According to r²SCAN+rVV10, the Pt$_7$Te$_{13}$ (0001) surface (P3) has an E$_{ads}$(H) with this run's functional of -0.38 eV.